First-principles data

r2SCAN+rVV10 run on Ag3PSe4 (R3), no spin finished: enthalpy of formation = -0.08 eV per atom
r²SCAN run on PdSc₆Te₂ (Pnma, #62) finished: enthalpy of formation = -0.83 eV per atom
Boltzmann equation in PET-MAD, on a structure that the potential relaxed and DFT didn't run on LaBO₃ (lanthanum borate) (Pnma, #62), temperature: 300 finished: average phonon thermal conductivity at 300 K from Boltzmann transport with an ML potential = 3.34 W/(m·K), largest eigenvalue of the κ_l tensor at 300 K (MLIP + BTE) = 3.64 W/(m·K), lowest directional lattice thermal conductivity at 300 K from the Boltzmann transport equation with a machine-learning interatomic potential = 3.04 W/(m·K), MLIP-based Boltzmann-transport lattice thermal conductivity anisotropy (highest/lowest direction) at 300 K = 1.20, mean phonon thermal conductivity κ_ph at 300 K for isotopically pure material (Boltzmann transport, machine-learned force field) = 3.60 W/(m·K), average phonon broadening relative to mode frequency at 300 K from the BTE with a machine-learning force field = 2.51 %
Boltzmann equation in r2SCAN+U run on PtFeKO₄ (P1̄, #2) (remark: without scattering by spins) finished: ratio of the largest to the smallest principal lattice thermal conductivity at 300 K in r2SCAN with a Hubbard U correction = 4.3, smallest principal value of the r2SCAN+U lattice thermal conductivity tensor at 300 K = 2.37 W/(m·K), directionally averaged κ_L at 300 K (BTE, r2SCAN+U) = 6.75 W/(m·K)
r2SCAN+U run on Pt₂ZnCu₅O₈ (Cmmm, #65) finished: modulus of rigidity = 33 GPa, Young's modulus (Y) = 92 GPa
Boltzmann equation in r2SCAN run on NiRaO₃ (P6₃/mmc, #194), temperature: 300 finished: isotropic average of the lattice thermal conductivity tensor at 300 K (Boltzmann transport, r2SCAN meta-GGA) = 21.49 W/(m·K), κ_lat along the lowest-conductivity axis (T = 300 K, r²SCAN) = 3.14 W/(m·K), ratio of the largest to the smallest principal lattice thermal conductivity at 300 K calculated with r2SCAN = 18.5, mean relative phonon linewidth at 300 K (r2SCAN) = 1.2 %, proportion of κ_L due to wave-like phonon tunnelling at 300 K (Boltzmann equation, r2SCAN) = 0.83 %
HSE run on Ti₃TeO₈ (P2/c, #13) (remark: without LO-TO splitting) finished: top zone-centre optical mode = 846 1/cm
r2SCAN+rVV10 run on Hg₂GeTe₄ (I4̄2m, #121) finished: modulus of rigidity = 12 GPa, Young's modulus (Y) = 32 GPa
r2SCAN, for the best-conducting or the mean polarisation run on IrTe2 (Pnma) (remark: above a zero of ε1 at 0.58 eV that is too damped to count) finished: ħω_p of the lowest plasmon (most conductive polarisation or polarisation average) = 20.05 eV
r²SCAN run on KBiF4 (Pnma) finished: density = 5.98 g/cc, energy relative to competing phases = -17 meV per atom, atomisation energy per atom = 3.90 eV per atom
perturbation theory (r2SCAN) run on Zn₂SrSb₂ (Pnma, #62), temperature: 300, bands: hse06, carriers: holes, doping: 19 finished: optical dielectric constant (AMSET input) = 15.4
Boltzmann equation in PET-MAD, on a structure that the potential relaxed and DFT didn't run on AlBe₂PN₄ (I4̄2m, #121), temperature: 300 finished: κ_C/(κ_P + κ_C) at 300 K (phonon BTE, ML potential) = 0.14 %, fractional four-phonon scattering rate Γ_4/Γ_tot of heat-carrying phonons at 300 K from the Boltzmann transport equation (BTE) using an ML interatomic potential = 2.0 %, phonon mean free path at 50% cumulative lattice thermal conductivity at 300 K (BTE, machine-learning potential) = 147.7 nm, BTE-calculated a-axis lattice thermal conductivity κ_L at T = 300 K using a machine learning potential (MLP) = 134.50 W/(m·K), κ_lat along the b axis at 300 K from the phonon Boltzmann equation with a machine-learned potential = 134.50 W/(m·K), lattice thermal conductivity along [001] at 300 K obtained by solving the BTE with MLIP force constants = 97.39 W/(m·K)
GGA-PBEsol run on Re₃Nb₂Ta₂ (I4/mmm, #139) finished: electrical resistivity of a square nanowire 8 nm wide at 300 K (with SOC) = 24.4 μΩ-cm
r²SCAN run on HfTaNb2C3N (P4/mmm) finished: compression modulus = 296 GPa
r²SCAN run on Mn16Ge3SbTe8 (Cm) finished: max. atomic moment = 4.08 μB, volume magnetization μ_0M = 0.00 T, absolute value of the spin polarization at E_F = 0.00 %, energy gain of the FM state over the most stable alternative spin configuration = -288 meV per magnetic atom
r2SCAN+rVV10 run on BaLi₂GeSe₄ (I4̄2m, #121) finished: density = 4.41 g/cc, energy relative to competing phases = -27 meV per atom, atomisation energy per atom = 3.88 eV per atom; vs observed: density 4.431 g/cm³ (tetragonal, calculated from X-ray cell)
r²SCAN run on Ta₂Sr₂BaSi₂N₈ (Pca2₁, #29) finished: magnetization M = 0.00 μB per atom
HSE run on GeBO₃ (P2₁/c, #14) finished: electronic part of the relative permittivity (ε_el) = 2.47, min ω_opt(Γ) = 65 1/cm, ω_max(Γ) with LO–TO splitting = 1438 1/cm
r2SCAN, of the electrons alone, at long wavelengths run on BaLaScZrO6 (Pc) finished: refractive index anisotropy (Δn) = 0.021, refractive index n = 2.135
HSE run on Cu₂LaBS₄ (P3₁21, #152), temperature: 300 finished: HSE06 lattice thermal conductivity κ_lat in the c direction at 300 K from the phonon Boltzmann equation = 2.65 W/(m·K)
r2SCAN+rVV10 run on ThYGeAs (R3m, #160) finished: calculated band gap E_g = 0.00 eV
r²SCAN run on Zn₄Th₂Pr₃Ca₃ (P4/mmm, #123) finished: enthalpy of formation = -0.14 eV per atom
r²SCAN run on ZnCoS2 (Pmc21) finished: density = 4.13 g/cc, energy relative to competing phases = 23 meV per atom, atomisation energy per atom = 3.73 eV per atom
r²SCAN run on SnIn₁₂Ag₅ (I422, #97) finished: enthalpy of formation = -0.01 eV per atom